Relaxed structures from a DFT study of these cases:
- RuO4 adsorbed on hydroxylated hexagonal La2O3(0001), with 10.0 OH per nm²
- the reaction O-H* + RuO4 → O-RuO3(OH)* on hydroxylated hexagonal La2O3(0001), with 10.0 OH per nm²

They can include metastable forms and reference structures, such as a clean host or a free molecule. Learned potentials proposed many of the starting structures, and made any amorphous part.

A slab (H12La36O60), relaxed in r2SCAN+rVV10 with the first 45 atoms held:
108
Lattice="11.7859 0 0 -5.893 10.2069 0 0 0 30" pbc="T T F"
O 1.963 1.134 6
O 5.892 1.134 6
O 9.82 1.134 6
O -0.001 4.536 6
O 3.927 4.536 6
O 7.856 4.536 6
O -1.966 7.938 6
O 1.963 7.938 6
O 5.892 7.938 6
La -0.001 2.267 6.603
La 3.928 2.267 6.603
La 7.856 2.267 6.603
La -1.965 5.67 6.603
La 1.963 5.67 6.603
La 5.892 5.67 6.603
La -3.93 9.072 6.603
La -0.001 9.072 6.603
La 3.928 9.072 6.603
O 3.926 0 8.106
O 7.855 0 8.106
O 11.784 0 8.106
O 1.962 3.402 8.106
O 5.891 3.402 8.106
O 9.82 3.402 8.106
O -0.002 6.805 8.106
O 3.926 6.805 8.106
O 7.855 6.805 8.106
La 1.96 1.131 9.585
La 5.888 1.131 9.585
La 9.817 1.131 9.585
La -0.005 4.533 9.585
La 3.924 4.533 9.585
La 7.853 4.533 9.585
La -1.969 7.936 9.585
La 1.96 7.936 9.585
La 5.888 7.936 9.585
O -0.004 2.265 10.241
O 3.924 2.265 10.241
O 7.853 2.265 10.241
O -1.968 5.668 10.241
O 1.96 5.668 10.241
O 5.889 5.668 10.241
O -3.933 9.07 10.241
O -0.004 9.07 10.241
O 3.924 9.07 10.241
O 5.879 1.049 12.01
O 1.891 1.158 12.038
O 9.89 1.182 12.044
O 5.885 7.936 11.963
O 3.972 4.57 12.109
O 7.779 4.574 12.081
O -1.912 7.877 12.121
O 1.943 7.906 12.131
O -0.002 4.56 12.254
La 3.905 2.212 12.677
La 7.85 2.221 12.686
La -2.064 5.63 12.75
La 5.886 5.784 12.735
La -3.96 9.073 12.745
La 0.001 9.073 12.661
La 3.988 9.116 12.747
La 0.001 2.248 12.799
La 2.04 5.644 12.751
O 5.841 2.775 14.213
O 6.044 9.874 14.244
O 2.475 3.172 14.324
O 9.171 3.263 14.345
O -4.041 7.139 14.309
O 4.046 7.299 14.323
O 3.632 0.126 14.407
O 8.146 0.252 14.393
H 5.877 3.65 14.676
O 0.05 8.67 14.994
O 1.743 5.796 15.14
O -1.662 5.854 15.124
O 5.842 5.191 15.232
O -0.108 2.36 15.342
La 1.913 1.271 15.69
La 5.899 7.824 15.746
La 5.894 0.776 15.768
La 8.062 4.732 15.814
La 9.617 1.426 15.864
La 3.684 4.562 15.86
La -1.995 8.015 15.914
La 2.111 7.991 15.894
La 0.001 4.629 16.168
O 4.141 2.231 16.71
O 7.391 2.514 16.731
O 4.347 9.449 16.787
O -4.082 9.394 16.895
O 3.905 6.597 17.228
O 7.925 6.666 17.324
O 0.082 6.88 17.281
O 1.854 3.549 17.408
O -1.911 3.633 17.391
O 1.688 9.92 17.393
H 7.499 2.245 17.65
H 3.844 9.392 17.609
O -1.117 9.646 17.562
H 3.962 2.25 17.654
H -4.076 8.891 17.715
H 0.958 9.769 18.011
H -1.861 10.078 17.991
H -0.035 7.371 18.099
H 3.892 6.708 18.182
H 9.628 3.618 18.319
H 7.977 6.552 18.277
H 1.892 3.519 18.367

A slab (H12La36O64Ru), relaxed in r2SCAN+rVV10 with the first 45 atoms held:
113
Lattice="11.7859 0 0 -5.893 10.2069 0 0 0 30" pbc="T T F"
O 1.963 1.134 6
O 5.892 1.134 6
O 9.82 1.134 6
O -0.001 4.536 6
O 3.927 4.536 6
O 7.856 4.536 6
O -1.966 7.938 6
O 1.963 7.938 6
O 5.892 7.938 6
La -0.001 2.267 6.603
La 3.928 2.267 6.603
La 7.856 2.267 6.603
La -1.965 5.67 6.603
La 1.963 5.67 6.603
La 5.892 5.67 6.603
La -3.93 9.072 6.603
La -0.001 9.072 6.603
La 3.928 9.072 6.603
O 3.926 0 8.106
O 7.855 0 8.106
O 11.784 0 8.106
O 1.962 3.402 8.106
O 5.891 3.402 8.106
O 9.82 3.402 8.106
O -0.002 6.805 8.106
O 3.926 6.805 8.106
O 7.855 6.805 8.106
La 1.96 1.131 9.585
La 5.888 1.131 9.585
La 9.817 1.131 9.585
La -0.005 4.533 9.585
La 3.924 4.533 9.585
La 7.853 4.533 9.585
La -1.969 7.936 9.585
La 1.96 7.936 9.585
La 5.888 7.936 9.585
O -0.004 2.265 10.241
O 3.924 2.265 10.241
O 7.853 2.265 10.241
O -1.968 5.668 10.241
O 1.96 5.668 10.241
O 5.889 5.668 10.241
O -3.933 9.07 10.241
O -0.004 9.07 10.241
O 3.924 9.07 10.241
O 5.873 1.033 12.028
O 1.905 1.155 12.034
O 9.885 1.189 12.035
O 5.879 7.941 11.973
O 3.973 4.561 12.103
O 7.767 4.558 12.071
O -1.91 7.878 12.132
O 1.95 7.901 12.137
O 0.005 4.586 12.24
La 3.9 2.21 12.694
La 7.846 2.206 12.699
La -2.077 5.627 12.74
La 5.891 5.778 12.721
La -3.957 9.078 12.749
La 0.01 9.06 12.672
La 0.005 2.269 12.757
La 2.05 5.638 12.764
La 3.98 9.131 12.758
O 5.827 2.731 14.251
O 2.513 3.179 14.347
O -4.065 7.091 14.253
O -5.671 9.875 14.321
O 8.215 0.234 14.406
O 9.115 3.273 14.366
O 4.039 7.393 14.37
O 3.575 0.046 14.477
H 5.861 3.622 14.686
O 0.08 8.693 15.028
O -1.639 5.894 15.084
O -0.132 2.465 15.156
O 5.799 5.174 15.226
O 1.781 5.803 15.158
La 1.786 1.264 15.719
La 5.941 7.728 15.741
La 5.876 0.788 15.831
La 8.052 4.741 15.825
La 9.632 1.47 15.898
La 3.67 4.484 15.942
La -2.001 8.03 15.882
La 2.136 7.986 15.925
La -0.001 4.647 16.126
O 7.35 2.561 16.743
O 4.082 2.209 16.789
O 4.607 9.461 16.992
O -4.413 9.46 17.138
O 3.862 6.604 17.196
O -3.807 6.698 17.199
O -1.951 3.717 17.33
O 0.047 6.942 17.275
O 1.824 10.044 17.294
O 1.695 3.49 17.431
O -1.432 9.777 17.529
H 4.012 1.695 17.605
O -0.304 1.284 17.717
H 7.47 2.386 17.682
H -3.71 9.405 17.801
H 4.119 6.782 18.106
H 7.712 6.987 18.077
H 0.207 1.912 18.247
H 0.043 6.994 18.235
H -0.845 9.41 18.199
H 2.008 10.02 18.239
H 2.144 3.292 18.257
H -2.053 3.601 18.278
Ru 5.451 9.659 18.604
O 5.83 7.983 18.742
O 4.052 9.906 19.534
O 0.773 0.16 19.592

A slab (H12La36O64Ru), relaxed in r2SCAN+rVV10 with the first 45 atoms held:
113
Lattice="11.7859 0 0 -5.893 10.2069 0 0 0 30" pbc="T T F"
O 1.963 1.134 6
O 5.891 1.134 6
O 9.82 1.134 6
O -0.001 4.536 6
O 3.927 4.536 6
O 7.856 4.536 6
O -1.966 7.938 6
O 1.963 7.938 6
O 5.891 7.938 6
La -0.001 2.267 6.603
La 3.928 2.267 6.603
La 7.856 2.267 6.603
La -1.965 5.67 6.603
La 1.963 5.67 6.603
La 5.892 5.67 6.603
La -3.93 9.072 6.603
La -0.001 9.072 6.603
La 3.928 9.072 6.603
O 3.926 0 8.106
O 7.855 0 8.106
O 11.784 0 8.106
O 1.962 3.402 8.106
O 5.891 3.402 8.106
O 9.82 3.402 8.106
O -0.002 6.805 8.106
O 3.926 6.805 8.106
O 7.855 6.805 8.106
La 1.96 1.131 9.585
La 5.888 1.131 9.585
La 9.817 1.131 9.585
La -0.005 4.533 9.585
La 3.924 4.533 9.585
La 7.853 4.533 9.585
La -1.969 7.936 9.585
La 1.96 7.936 9.585
La 5.888 7.936 9.585
O -0.004 2.265 10.241
O 3.924 2.265 10.241
O 7.853 2.265 10.241
O -1.968 5.668 10.241
O 1.96 5.668 10.241
O 5.889 5.668 10.241
O -3.933 9.07 10.241
O -0.004 9.07 10.241
O 3.924 9.07 10.241
O 5.887 1.05 12.013
O 1.897 1.161 12.03
O 9.882 1.176 12.032
O 5.888 7.935 11.957
O 3.976 4.563 12.102
O 7.788 4.569 12.083
O -1.924 7.892 12.125
O 1.93 7.904 12.124
O -0.003 4.56 12.252
La 3.908 2.211 12.683
La 7.861 2.222 12.691
La 2.045 5.645 12.747
La 5.887 5.78 12.731
La -0.001 9.075 12.658
La 3.982 9.108 12.747
La -0.001 2.236 12.801
La -2.061 5.634 12.752
La -3.975 9.088 12.752
O 5.859 2.788 14.205
O 5.935 9.889 14.183
O 2.494 3.179 14.331
O 9.226 3.253 14.336
O -4.046 7.158 14.292
O 4.046 7.21 14.276
O 3.612 0.172 14.427
O 8.156 0.242 14.405
H 5.896 3.654 14.684
O 0.022 8.694 14.99
O 1.713 5.815 15.125
O -1.671 5.861 15.125
O 5.88 5.196 15.249
O -0.054 2.355 15.308
La 5.879 7.777 15.731
La 5.902 0.794 15.779
La 1.998 1.343 15.797
La 3.695 4.62 15.835
La 8.085 4.717 15.84
La 9.676 1.404 15.859
La -2.019 8.034 15.904
La 2.076 8.003 15.904
La 0 4.646 16.17
O 4.218 2.338 16.729
O 7.464 2.473 16.71
O 4.23 9.352 16.693
O -4.186 9.354 16.793
O 3.896 6.591 17.237
O 7.913 6.687 17.306
O 0.064 6.903 17.263
O 1.86 3.603 17.363
O -1.925 3.705 17.385
O 1.603 9.885 17.417
O -1.232 9.719 17.515
H 7.552 2.233 17.64
H -4.095 8.79 17.571
H 3.89 9.305 17.595
H 4.099 2.22 17.678
O -0.255 1.289 17.936
H 0.862 9.718 18.018
H -0.027 7.288 18.139
H -1.895 10.113 18.091
H 3.923 6.715 18.189
H 2.116 3.449 18.276
H -2.012 3.547 18.328
H 7.912 6.583 18.262
O 2.312 1.061 18.943
Ru 0.67 0.673 19.235
O 6.299 9.211 19.401
O 0.171 1.433 20.66
